We ran PBEsol on wurtzite MgTe ((0001) plane strained biaxially by -4.5%) and found that its lowest optical phonon at the zone centre (negative if imaginary) is 29.29 cm⁻¹, its mean electronic relative permittivity is 5.687, its long-wavelength refractive index (mean over directions) is 2.385 and its birefringence (extraordinary less ordinary index) is 0.036.

When Ta₂NbVO₁₀ (Pm, #6) is calculated with PET-OMat-S (machine-learned potential), the lowest optical phonon at the zone centre (negative if imaginary) is -74.81 cm⁻¹.

We ran PBEsol on a sheet of ZrTe2 (+1.5% biaxial strain in its plane) and found that its lowest optical phonon at the zone centre (negative if imaginary) is 97.63 cm⁻¹.

When Tl₃AsO₃ (R3m, #160) is calculated with SevenNet-l3i5 (machine-learned potential), the lowest optical phonon at the zone centre (negative if imaginary) is 21.83 cm⁻¹.

When MoP (P63/mmc) (+1% biaxial strain in the (0001) plane) is calculated with SevenNet-l3i5 (machine-learned potential), the lowest optical phonon at the zone centre (negative if imaginary) is 107.8 cm⁻¹.

When La₂Sc₂PbSi (I4mm, #107) is calculated with PET-OMAD-S (machine-learned potential), the lowest optical phonon at the zone centre (negative if imaginary) is 59.03 cm⁻¹.

When B₅AlP₄As₂ (Cm, #8) is calculated with MACE-MPA-0 (machine-learned potential), the lowest optical phonon at the zone centre (negative if imaginary) is 129.8 cm⁻¹.

When HgZnSTe (Pmm2) is calculated with PET-OMat-S+D3(BJ) (machine-learned potential), the lowest optical phonon at the zone centre (negative if imaginary) is 28.06 cm⁻¹.

We ran Stillinger-Weber (force field) on Hg₇S₄Se₃ (R3m, #160) and found that its lowest optical phonon at the zone centre (negative if imaginary) is 20.86 cm⁻¹.

We ran PBE on Ba₂SnTiO₆ (P4/mmm, #123) ((001) plane strained biaxially by +1.5%) and found that its lowest optical phonon at the zone centre (negative if imaginary) is -297.2 cm⁻¹.

When Ac₂ZnSn (Fm-3m, #225) ((001) plane strained biaxially by +0.5%) is calculated with r2SCAN, the lowest optical phonon at the zone centre (negative if imaginary) is 79.99 cm⁻¹.

We ran PBEsol on MgZnO₂ (Pm, #6) (sheared by +0.75% between the [001] and [010] axes) and found that its lowest optical phonon at the zone centre (negative if imaginary) is 81.67 cm⁻¹, its mean electronic relative permittivity is 3.875 and its long-wavelength refractive index (mean over directions) is 1.968.

We ran PBEsol on In₂GaAlO₆ (R3, #146) and found that its lowest optical phonon at the zone centre (negative if imaginary) is 138.2 cm⁻¹, its mean electronic relative permittivity is 4.435, its long-wavelength refractive index (mean over directions) is 2.106 and its birefringence (extraordinary less ordinary index) is -0.067.

We ran SevenNet-l3i5 (machine-learned potential) on ZnIn₂SnO₆ (R-3, #148) and found that its lowest optical phonon at the zone centre (negative if imaginary) is 99.24 cm⁻¹.

When Ga₂Al₂SiO₈ (C2/m, #12) is calculated with PBEsol, the lowest optical phonon at the zone centre (negative if imaginary) is 156.5 cm⁻¹, the mean electronic relative permittivity is 3.421 and the long-wavelength refractive index (mean over directions) is 1.850.

We ran SevenNet-l3i5 (machine-learned potential) on Ga₄P₃As (Amm2, #38) and found that its lowest optical phonon at the zone centre (negative if imaginary) is 71.73 cm⁻¹.